Calculated properties

ordered Ge0.25Si0.75 (space group P-4m2), silicon-site iron, chemically ordered alloy, 2g lattice site, coordination shell of 2 Si and 2 Ge with mean radius 2.38 Å; DD-RSH-CAM; d_NN(Fe–Si) at q = 0 2.44 Å; iron displacement from the lattice site in the 0 charge state 0.05 Å; d_NN(Fe–Si) at q = -1 2.44 Å; iron displacement from the lattice site in the -1 charge state 0.03 Å
zincblende Ge0.5Si0.5, iron interstitial; HSE06; d_NN(Fe–Si) at q = +1 2.43 Å; d_NN(Fe–Si) at q = 0 2.37 Å